First-principles data

[RPBE] La3ScGe3 (P-6m2), Mg substituting for Sc, 1 in 4: DOS near EF (about ±0.4 eV) = 0.585 states/eV per atom
[r2SCAN+rVV10] InAlAsBi (Cm): bulk modulus B = 52 GPa
[PBE0@PBE] WMoS3Se (Cm, no. 8), two-dimensional (2D) nanosheet, 1 layer (remark: doubtful): ionization potential = 6.42 eV
[PET-OMat-S (machine-learned potential)] Mg6HgSn (P4/mmm, no. 123), Vac_Sn[0], 32-atom cell, from the pure elements: formation enthalpy = 1.29 eV